First-principles data

Compound; Symmetry; System; Method; Remark; Result
tetragonal Sn₄GeSe₅; I4; free carriers (electrons); r2SCAN + SOC; The undoped crystal's own electrons and holes change the coefficient by 10 μV/K or more up to 10¹⁹ per cm³ at 600 K and up to 10²⁰ at 900 K, and the second set's often at heavier doping and lower temperature too. Those values hang on the gap, and on giving electrons and holes the same relaxation time. r2SCAN usually makes a gap too narrow. HSE06 gives these bands a gap of 0.34 eV; "Seebeck coefficient at 900 K (doping 1e+18 per cm³) -8 μV/K; Seebeck coefficient at 900 K (doping 1e+19 per cm³) -79 μV/K; Seebeck coefficient at 900 K (doping 1e+20 per cm³) -194 μV/K; Seebeck coefficient at 900 K (doping 1e+21 per cm³) -89 μV/K"
cubic lead fluoride; -; free carriers (electrons); HSE06 + SOC; -; "Seebeck coefficient at 300 K (doping 1e+18 per cm³) -587 μV/K; Seebeck coefficient at 300 K (doping 1e+19 per cm³) -389 μV/K; Seebeck coefficient at 300 K (doping 1e+20 per cm³) -199 μV/K; Seebeck coefficient at 300 K (doping 1e+21 per cm³) -59 μV/K"
β-lithium vanadyl arsenate; -; -; r2SCAN+U; without LO-TO splitting; top optical phonon 1004 cm-1
monoclinic Mg₃PdO₈B₂; C2/m; at 300 K; DFT (r2SCAN); -; "median speed (heat carriers along the best direction) 3.3 km/s; median lifetime (heat carriers along the best direction) 9.5 ps"
orthorhombic Al₂YN₃; Cmc2₁; -; DFT (r2SCAN); -; isochoric specific heat at 298 K 0.546 J/(g K)
tetragonal VLi₂F₆; P4₂/mnm; -; r2SCAN+U; -; "nearest neighbours (V–F) 1.81 Å; nearest neighbours (Li–F) 1.97 Å"
trigonal CrCoCuF₆; P-31c; -; r2SCAN+U and HSE06; -; "strongest infrared line 493 cm-1; strongest infrared line's intensity 775 km/mol; total infrared intensity 2234 km/mol; highest polar longitudinal frequency 584 cm-1"
tetragonal Ga₅W₂; P4/mbm; -; DFT (r2SCAN); -; "rms displacement along one axis at 298 K (W) 0.061 Å; rms displacement along one axis at 298 K (Ga) 0.087 Å"